{"formula": "orthorhombic CuTi₅", "sg": "Cmmm", "xc": "DFT-PBEsol", "density of states within about 0.2 eV of the Fermi level [states/eV per atom]": 1.492, "shear modulus (Hill average) [GPa]": 32.09, "Young's modulus (Hill average) [GPa]": 88.51, "Poisson's ratio (Hill average)": 0.379, "longitudinal speed of sound in a polycrystal [km/s]": 5.543, "transverse speed of sound in a polycrystal [km/s]": 2.447}
{"formula": "tetragonal Ga₂GeLi", "sg": "P4/mmm", "xc": "DFT-r2SCAN", "density of states within about 0.2 eV of the Fermi level [states/eV per atom]": 0.288, "shear modulus (Hill average) [GPa]": 17.45, "Young's modulus (Hill average) [GPa]": 47.52, "elastic constant C11 [GPa]": 84.42, "elastic constant C12 [GPa]": 38.62, "elastic constant C13 [GPa]": 44.11}
{"formula": "trigonal CGe₃Pb₄", "sg": "P3m1", "xc": "HISS", "density of states within about 0.2 eV of the Fermi level [states/eV per atom]": 0.207}
{"formula": "monoclinic AsNSr₆", "sg": "C2/m", "xc": "PBEsol+D3(BJ)", "density of states within about 0.2 eV of the Fermi level [states/eV per atom]": 0.821}
{"formula": "TiNb5In2", "sg": "I4/mmm", "xc": "LDA (VWN)", "density of states within about 0.2 eV of the Fermi level [states/eV per atom]": 0.702}
{"formula": "hexagonal SeZr₂", "sg": "P6₃/mmc", "case": "+1.5% (112̄0) biaxial strain", "xc": "GFN1-xTB (tight binding)", "remark": "doubtful: it relaxed to a cell whose proportions differ from the given one's by over 8%", "density of states within about 0.2 eV of the Fermi level [states/eV per atom]": 4.251, "energy relative to the unstrained cell [meV/atom]": 4.766, "mean in-plane stress, positive in tension [GPa]": 1.098}
{"formula": "tetragonal HfIr₄NbZn₂", "sg": "P4/mmm", "xc": "DFT (LDA)", "density of states within about 0.2 eV of the Fermi level [states/eV per atom]": 0.295}
{"formula": "Ga2Sb", "sg": "P63/mmc", "case": "-1.2% uniaxial strain along [0001]", "xc": "DFT-PBEsol", "remark": "doubtful", "density of states within about 0.2 eV of the Fermi level [states/eV per atom]": 0.418, "energy relative to the unstrained cell [meV/atom]": 0.557}
{"formula": "tetragonal BaCoP₂Rh", "sg": "I4̄m2", "xc": "DFT (LDA)", "density of states within about 0.2 eV of the Fermi level [states/eV per atom]": 0.770}
{"formula": "tetragonal AgPdY₂", "sg": "P4/mmm", "case": "-1% (110) biaxial strain", "xc": "DFT-r2SCAN", "remark": "doubtful", "density of states within about 0.2 eV of the Fermi level [states/eV per atom]": 0.722, "mean Fermi velocity [10⁵ m/s]": 5.191}
{"formula": "cubic AgMgSc₂", "sg": "Fm3̄m", "xc": "DFT-r2SCAN", "density of states within about 0.2 eV of the Fermi level [states/eV per atom]": 0.839, "mean Fermi velocity [10⁵ m/s]": 3.595, "Drude plasma energy (mean over directions) [eV]": 4.224, "resistivity times mean free path, ρλ (mean over directions) [10⁻¹⁶ Ω m²]": 11.44}
{"formula": "orthorhombic AlCa₂Ge", "sg": "Cmcm", "xc": "WC", "density of states within about 0.2 eV of the Fermi level [states/eV per atom]": 0.519}